Simulation summary

Within LAK on r²SCAN geometries, an H atom (neighbours Zn at 1.77 Å (which has 3 O), In at 1.91 Å (4 O); nearest O at 2.80 and 2.83 Å) at an O vacancy holding one H (charge -1; as H on metal; the missing O was bonded to 1 In and 3 Zn; nearest metals Zn at 1.7 Å, In at 2.0 Å, Zn at 2.3 Å, Zn at 3.1 Å and Zn at 3.2 Å) in low-density amorphous structure of InGaZnO4 at 4.75 grams per cubic centimetre (remark: such values missed their lab check, which had only other elements; a learned potential made the glass; it may ionize in a larger cell; metals trap two of the electrons, and in HSE06 such forms are almost never as stable as charge +1) is found to have a ²H quadrupole coupling constant C_Q of 0.047 MHz and a quadrupole asymmetry parameter η of 0.53. An H atom (of a hydroxyl; nearest O at 0.973 and 2.14 Å; its O has In at 2.15 Å (which has 5 O), In at 2.20 Å (6 O), Zn at 2.27 Å (5 O)) at interstitial H (charge +1; as a hydroxyl; nearest metals Zn at 2.3 Å, In at 2.4 Å, In at 2.5 Å, Zn at 2.6 Å and In at 3.0 Å) in amorphous 5:1:6 indium-gallium-zinc oxide was studied in r²SCAN (remark: such values missed their lab check, which had only other elements; a learned potential made the glass), where its ²H quadrupole coupling constant C_Q equals 0.271 MHz and its quadrupole asymmetry parameter η equals 0.02. An H atom (neighbours Zn at 1.86 Å (which has 4 O), In at 1.97 Å (4 O); nearest O at 2.81 and 2.84 Å) at an O vacancy holding one H (charge +1; as H on metal; the missing O was bonded to 2 In and 2 Zn; nearest metals Zn at 1.8 Å, In at 2.2 Å, Zn at 2.6 Å, In at 3.1 Å and Ga at 3.1 Å) in amorphous 3:1:1 indium-gallium-zinc oxide was studied in HSE06 on r²SCAN geometries (remark: such values missed their lab check, which had only other elements; a learned potential made the glass), where its ²H quadrupole coupling constant C_Q equals 0.049 MHz and its quadrupole asymmetry parameter η equals 0.07. Within r²SCAN, an H atom (of a hydroxyl; nearest O at 0.995 and 1.71 Å; its O has Zn at 1.95 Å (which has 4 O), Zn at 2.04 Å (2 O), Zn at 2.08 Å (5 O)) at interstitial H (charge -1; as a hydroxyl; nearest metals Zn at 2.4 Å, Zn at 2.5 Å, Zn at 2.6 Å, Zn at 2.8 Å and Ga at 2.8 Å) in amorphous Ga-Zn oxide (Ga:Zn = 2:1) (remark: such values missed their lab check, which had only other elements; a learned potential made the glass; metals trap two of the electrons, and in HSE06 such forms are almost never as stable as charge +1; includes a lasting rearrangement of the glass) is found to have a ²H quadrupole coupling constant C_Q of 0.206 MHz and a quadrupole asymmetry parameter η of 0.01. An H atom (neighbours Zn at 1.57 Å (which has 3 O), In at 2.09 Å (6 O); nearest O at 2.26 and 2.45 Å) at an O vacancy holding one H (charge -1; as H on metal; the missing O was bonded to 1 In and 3 Zn; nearest metals In at 1.4 Å, Zn at 1.8 Å, Zn at 2.1 Å, Zn at 2.7 Å and Zn at 3.3 Å) in amorphous In-Zn mixed oxide with a molar In-to-Zn ratio of 1:3 was studied in HSE06 on r²SCAN geometries (remark: such values missed their lab check, which had only other elements; a learned potential made the glass; it may ionize in a larger cell; metals trap two of the electrons, and in HSE06 such forms are almost never as stable as charge +1), where its ²H quadrupole coupling constant C_Q equals 0.066 MHz and its quadrupole asymmetry parameter η equals 0.30. An H atom (neighbours Ga at 1.56 Å (which has 3 O), Ga at 1.65 Å (4 O); nearest O at 2.21 and 2.24 Å; H at 2.15 Å) at an O vacancy holding two H (charge 0; as two H on metals; the missing O was bonded to 3 Ga; nearest metals Ga at 1.7 Å, Ga at 1.9 Å, Ga at 2.1 Å, Ga at 2.9 Å and Ga at 3.2 Å) in amorphous Ga2O3 was studied in LAK on r²SCAN geometries (remark: such values missed their lab check, which had only other elements; a learned potential made the glass), where its ²H quadrupole coupling constant C_Q equals 0.109 MHz and its quadrupole asymmetry parameter η equals 0.33. Within r²SCAN, an H atom (neighbours Zn at 1.61 Å (which has 3 O), In at 2.11 Å (5 O), In at 2.33 Å (4 O); nearest O at 2.73 and 2.84 Å) at an O vacancy holding one H (charge -1; as H on metal; the missing O was bonded to 2 In and 1 Zn; nearest metals Zn at 1.8 Å, In at 2.1 Å, In at 2.3 Å, In at 3.3 Å and In at 3.4 Å) in amorphous 2:1:3 indium-gallium-zinc oxide (remark: such values missed their lab check, which had only other elements; a learned potential made the glass; metals trap two of the electrons, and in HSE06 such forms are almost never as stable as charge +1; includes a lasting rearrangement of the glass) is found to have a ²H quadrupole coupling constant C_Q of 0.053 MHz and a quadrupole asymmetry parameter η of 0.55. Within r²SCAN, an H atom (of a hydroxyl; nearest O at 0.986 and 1.91 Å; its O has In at 2.08 Å (which has 5 O), In at 2.28 Å (4 O), Zn at 2.29 Å (5 O)) at interstitial H (charge -1; as a hydroxyl; nearest metals Zn at 2.3 Å, In at 2.5 Å, In at 2.8 Å, Zn at 2.8 Å and Ga at 3.1 Å) in amorphous 1:1:2 indium-gallium-zinc oxide (remark: such values missed their lab check, which had only other elements; a learned potential made the glass; it may ionize in a larger cell; metals trap two of the electrons, and in HSE06 such forms are almost never as stable as charge +1; includes a lasting rearrangement of the glass) is found to have a ²H quadrupole coupling constant C_Q of 0.235 MHz and a quadrupole asymmetry parameter η of 0.06.